ordered Hf₀.₅Zr₀.₅O₂ (space group #7), (Si_Hf + W_Hf) complex, polar orthorhombic phase, Hf and Zr in alternate (001) planes, charge +2 | r²SCAN (remark: such values missed their lab check) | initial-state O 1s binding-energy shift from the perfect crystal (one atom 2.9 Å from the defect's centre, the higher in value of 2 sorts there) 0.74 eV | initial-state O 1s binding-energy shift from the perfect crystal (one atom 3.2 Å from the defect's centre, the lower in value of 2 sorts there) 0.65 eV | initial-state O 1s binding-energy shift from the perfect crystal (one atom 3.2 Å from the defect's centre, the higher in value of 2 sorts there) 0.97 eV | initial-state O 1s binding-energy shift from the perfect crystal (one atom 3.4 Å from the defect's centre) 0.28 eV | initial-state O 1s binding-energy shift from the perfect crystal (one atom 3.6 Å from the defect's centre) 0.70 eV | initial-state O 1s binding-energy shift from the perfect crystal (one atom 3.8 Å from the defect's centre) 1.36 eV
monoclinic HfO₂ (space group #14), (C_O + Ti_Hf) complex, charge -2, on the O site with 4 Hf at 2.14 to 2.25 Å | r²SCAN (remark: such values missed their lab check) | initial-state O 1s binding-energy shift from the perfect crystal (one atom 2.3 Å from the defect's centre, the lower in value of 2 sorts there) -0.51 eV | initial-state O 1s binding-energy shift from the perfect crystal (one atom 2.3 Å from the defect's centre, the higher in value of 2 sorts there) -0.41 eV | initial-state O 1s binding-energy shift from the perfect crystal (one atom 2.4 Å from the defect's centre) -0.79 eV | initial-state O 1s binding-energy shift from the perfect crystal (one atom 2.6 Å from the defect's centre) -0.46 eV | initial-state O 1s binding-energy shift from the perfect crystal (one atom 2.8 Å from the defect's centre) -0.58 eV | initial-state O 1s binding-energy shift from the perfect crystal (one atom 3.2 Å from the defect's centre, the lower in value of 2 sorts there) -0.65 eV
beta-Ga2O3 (space group C2/m), Ni on Ga's site, charge +1, on the Ga site with 6 O at 1.94 to 2.07 Å | r²SCAN (remark: such values missed their lab check) | initial-state O 1s binding-energy shift from the perfect crystal (one atom 1.9 Å from the defect's centre, the lower in value of 2 sorts there) 0.90 eV | initial-state O 1s binding-energy shift from the perfect crystal (mean over 5 atoms 1.9 Å from the defect's centre, the higher in value of 2 sorts there) 1.10 eV
alpha-SnO, (F_O + Hᵢ) complex, charge +2 | r²SCAN (remark: such values missed their lab check) | initial-state O 1s binding-energy shift from the perfect crystal (one atom 4.3 Å from the defect's centre) 0.44 eV
m-ZrO₂, Cr_Zr center, charge +2 | r²SCAN (remark: such values missed their lab check; metastable, as the same atoms form a lower defect; the ground state's spin is unsure) | initial-state O 1s binding-energy shift from the perfect crystal (one atom 2.9 Å from the defect's centre) -0.29 eV | initial-state O 1s binding-energy shift from the perfect crystal (one atom 3.6 Å from the defect's centre, the lower in value of 2 sorts there) 0.28 eV | initial-state O 1s binding-energy shift from the perfect crystal (mean over 2 atoms 3.6 Å from the defect's centre, the higher in value of 2 sorts there) 0.42 eV | initial-state O 1s binding-energy shift from the perfect crystal (one atom 4.2 Å from the defect's centre) 0.55 eV
α-Al₂O₃ (space group #167), (Ca_Al + F_O) complex, charge -2 | r²SCAN (remark: such values missed their lab check) | initial-state O 1s binding-energy shift from the perfect crystal (one atom 3.1 Å from the defect's centre, the 2nd highest in value of 3 sorts there) -0.89 eV | initial-state O 1s binding-energy shift from the perfect crystal (one atom 3.1 Å from the defect's centre, the highest in value of 3 sorts there) -0.77 eV | initial-state O 1s binding-energy shift from the perfect crystal (one atom 3.4 Å from the defect's centre) -1.36 eV | initial-state O 1s binding-energy shift from the perfect crystal (one atom 3.6 Å from the defect's centre) -0.60 eV
cubic Sc₂O₃ (space group #206), (V_O + Hᵢ) complex, charge +1 | r²SCAN (remark: such values missed their lab check; the H fills the vacancy) | initial-state O 1s binding-energy shift from the perfect crystal (mean over 2 atoms 4.2 Å from the defect's centre) 0.36 eV
tetragonal SrTiO3 (space group I4/mcm), vacancy of O next to interstitial H, charge +1, on the O site with 2 Ti at 1.96 Å and 4 Sr at 2.67 to 2.85 Å | r²SCAN (remark: such values missed their lab check; the H fills the vacancy) | initial-state O 1s binding-energy shift from the perfect crystal (mean over 8 atoms 2.7 Å from the defect's centre) 0.06 eV | initial-state O 1s binding-energy shift from the perfect crystal (one atom 3.8 Å from the defect's centre) -0.01 eV | initial-state O 1s binding-energy shift from the perfect crystal (mean over 2 atoms 3.9 Å from the defect's centre) 0.33 eV | initial-state O 1s binding-energy shift from the perfect crystal (mean over 2 atoms 5.5 Å from the defect's centre) 0.12 eV
hafnon (HfSiO₄), (F_O + P_Si) complex, charge 0 | r²SCAN (remark: such values missed their lab check) | initial-state O 1s binding-energy shift from the perfect crystal (one atom 1.5 Å from the defect's centre) 0.76 eV | initial-state O 1s binding-energy shift from the perfect crystal (mean over 2 atoms 1.8 Å from the defect's centre) 0.47 eV | initial-state O 1s binding-energy shift from the perfect crystal (mean over 2 atoms 3.1 Å from the defect's centre) 0.01 eV | initial-state O 1s binding-energy shift from the perfect crystal (mean over 2 atoms 3.5 Å from the defect's centre) 0.01 eV | initial-state Si 2p binding-energy shift from the perfect crystal (one atom 3.6 Å from the defect's centre) -0.01 eV | initial-state O 1s binding-energy shift from the perfect crystal (one atom 3.7 Å from the defect's centre) -0.16 eV
zircon-type ZrSiO₄, (P_Si + V_O) complex, charge +1 | r²SCAN (remark: such values missed their lab check) | initial-state O 1s binding-energy shift from the perfect crystal (one atom 3.4 Å from the defect's centre) 0.25 eV | initial-state O 1s binding-energy shift from the perfect crystal (mean over 2 atoms 3.6 Å from the defect's centre) 0.30 eV | initial-state O 1s binding-energy shift from the perfect crystal (one atom 4.0 Å from the defect's centre) 0.45 eV | initial-state Si 2p binding-energy shift from the perfect crystal (one atom 4.6 Å from the defect's centre) 0.42 eV | initial-state O 1s binding-energy shift from the perfect crystal (one atom 4.8 Å from the defect's centre) 0.52 eV
A-type La₂O₃, (Sr_La + Hᵢ) complex, charge 0 | r²SCAN (remark: such values missed their lab check) | initial-state O 1s binding-energy shift from the perfect crystal (one atom 3.4 Å from the defect's centre) 0.04 eV | initial-state O 1s binding-energy shift from the perfect crystal (one atom 3.5 Å from the defect's centre) -0.15 eV | initial-state O 1s binding-energy shift from the perfect crystal (one atom 3.8 Å from the defect's centre) 0.03 eV | initial-state O 1s binding-energy shift from the perfect crystal (one atom 5.5 Å from the defect's centre) 0.11 eV